Calculated properties

When an N atom (in C4H13N2O3Si; bonded to 2 C and Si; one of 2 alike) of the adsorbed product of the step O-SiH(NMe2)2* + O3 → O-SiH(NMe2)(NMeCH2-OOOH)* (earlier: SiH(NMe2)3 binds at O-H and loses NMe2 as HNMe2) on α-cristobalite SiO2(101) with 4.9 single silanols per nm² (coverage 0.61 per nm²) is calculated with HSE06 ΔSCF on r²SCAN+rVV10 geometries (remark: not checked against measurements; the product may have lower forms), the N 1s core-level shift relative to N bonded to 2 C and Si in gas-phase SiH(NMe2)3 is 0.86 eV.